| Crystal | Symmetry | Method | Result |
|---|---|---|---|
| CsTbCdSe3 | Cmcm | MS2 | E_f -1.44 eV/atom |
| Tl-2212 (Cu2CaBa2Tl2O8) | - | DFT (PBE) | net spin moment 0.00 μB per atom |